First-principles data

At the optB88-vdW//rev-vdW-DF2 level, the reaction O3* → O2* + O* on Ru(0001) precovered with 9.8 O per nm² (1.02 nm² cell) (remark: the same calculation in rev-vdW-DF2 missed its lab check on clean surfaces' barriers; any barrier to entering the layer is left out; no saddle was found on the path) shows an E_max of the proposed path vs. gas-phase reactant of -2.68 eV. At the RPBE//rev-vdW-DF2 level, the reaction Cl2* → 2 Cl* on Si-terminated C49-TiSi2(021) (axes a < c < b) (remark: no saddle, as the path falls straight to the products; a reactant or product has no intact minimum) shows an E_max of the proposed path vs. gas-phase reactant of 0.13 eV.